r2SCAN+rVV10 gives spinel Lu2MgSe4 a vibrational contribution to the free energy at 50 K of 26 meV per atom, a vibrational contribution to the free energy at 100 K of 21 meV per atom, a vibrational contribution to the free energy at 200 K of -2 meV per atom, a vibrational contribution to the free energy at 298 K of -36 meV per atom, a vibrational contribution to the free energy at 600 K of -184 meV per atom and a vibrational contribution to the free energy at 1000 K of -439 meV per atom.

r2SCAN meta-GGA predicts that delafossite CuAlO2 [R-3m, no. 166] has a vibrational contribution to the free energy at 50 K of 78 meV per atom, a vibrational contribution to the free energy at 100 K of 77 meV per atom, a vibrational contribution to the free energy at 200 K of 70 meV per atom, a vibrational contribution to the free energy at 298 K of 56 meV per atom, a vibrational contribution to the free energy at 600 K of -18 meV per atom and a vibrational contribution to the free energy at 1000 K of -171 meV per atom.

r2SCAN meta-GGA gives ν-DyBO3 a vibrational contribution to the free energy at 50 K of 94 meV per atom, a vibrational contribution to the free energy at 100 K of 93 meV per atom, a vibrational contribution to the free energy at 200 K of 84 meV per atom, a vibrational contribution to the free energy at 298 K of 70 meV per atom, a vibrational contribution to the free energy at 600 K of -6 meV per atom and a vibrational contribution to the free energy at 1000 K of -157 meV per atom.

r2SCAN meta-GGA gives MgIrO4 [Pnc2, no. 30] a vibrational contribution to the free energy at 50 K of 75 meV per atom, a vibrational contribution to the free energy at 100 K of 74 meV per atom, a vibrational contribution to the free energy at 200 K of 67 meV per atom, a vibrational contribution to the free energy at 298 K of 54 meV per atom, a vibrational contribution to the free energy at 600 K of -20 meV per atom and a vibrational contribution to the free energy at 1000 K of -174 meV per atom.

r2SCAN meta-GGA gives Dy3Au3Sb4 [I-43d, no. 220] a vibrational contribution to the free energy at 50 K of 18 meV per atom, a vibrational contribution to the free energy at 100 K of 10 meV per atom, a vibrational contribution to the free energy at 200 K of -19 meV per atom, a vibrational contribution to the free energy at 298 K of -60 meV per atom, a vibrational contribution to the free energy at 600 K of -231 meV per atom and a vibrational contribution to the free energy at 1000 K of -518 meV per atom.

r2SCAN+U predicts that YTiO3 [Cc, no. 9] has a vibrational contribution to the free energy at 50 K of 64 meV per atom, a vibrational contribution to the free energy at 100 K of 63 meV per atom, a vibrational contribution to the free energy at 200 K of 55 meV per atom, a vibrational contribution to the free energy at 298 K of 40 meV per atom, a vibrational contribution to the free energy at 600 K of -43 meV per atom and a vibrational contribution to the free energy at 1000 K of -209 meV per atom.

r2SCAN+U predicts that Sr3Mn2O6 [R-3c, no. 167] has a vibrational contribution to the free energy at 50 K of 56 meV per atom, a vibrational contribution to the free energy at 100 K of 54 meV per atom, a vibrational contribution to the free energy at 200 K of 44 meV per atom, a vibrational contribution to the free energy at 298 K of 26 meV per atom, a vibrational contribution to the free energy at 600 K of -69 meV per atom and a vibrational contribution to the free energy at 1000 K of -252 meV per atom.

r2SCAN meta-GGA gives SmOCl [P4/nmm] a vibrational contribution to the free energy at 50 K of 45 meV per atom, a vibrational contribution to the free energy at 100 K of 42 meV per atom, a vibrational contribution to the free energy at 200 K of 27 meV per atom, a vibrational contribution to the free energy at 298 K of 3 meV per atom, a vibrational contribution to the free energy at 600 K of -111 meV per atom and a vibrational contribution to the free energy at 1000 K of -320 meV per atom.

r2SCAN+U gives CuFeV2O7 [C2, no. 5] a vibrational contribution to the free energy at 50 K of 68 meV per atom, a vibrational contribution to the free energy at 100 K of 66 meV per atom, a vibrational contribution to the free energy at 200 K of 55 meV per atom, a vibrational contribution to the free energy at 298 K of 37 meV per atom, a vibrational contribution to the free energy at 600 K of -55 meV per atom and a vibrational contribution to the free energy at 1000 K of -232 meV per atom.

r2SCAN meta-GGA predicts that palmierite-type Sr3(PO4)2 has a vibrational contribution to the free energy at 50 K of 79 meV per atom, a vibrational contribution to the free energy at 100 K of 77 meV per atom, a vibrational contribution to the free energy at 200 K of 67 meV per atom, a vibrational contribution to the free energy at 298 K of 49 meV per atom, a vibrational contribution to the free energy at 600 K of -39 meV per atom and a vibrational contribution to the free energy at 1000 K of -208 meV per atom.

r2SCAN meta-GGA predicts that ZnGaAlSe4 [I-4, no. 82] has a vibrational contribution to the free energy at 50 K of 32 meV per atom, a vibrational contribution to the free energy at 100 K of 28 meV per atom, a vibrational contribution to the free energy at 200 K of 9 meV per atom, a vibrational contribution to the free energy at 298 K of -22 meV per atom, a vibrational contribution to the free energy at 600 K of -156 meV per atom and a vibrational contribution to the free energy at 1000 K of -394 meV per atom.

r2SCAN+rVV10 predicts that Rb2Al2Sb3 [C2/m] has a vibrational contribution to the free energy at 50 K of 23 meV per atom, a vibrational contribution to the free energy at 100 K of 15 meV per atom, a vibrational contribution to the free energy at 200 K of -12 meV per atom, a vibrational contribution to the free energy at 298 K of -51 meV per atom, a vibrational contribution to the free energy at 600 K of -214 meV per atom and a vibrational contribution to the free energy at 1000 K of -489 meV per atom.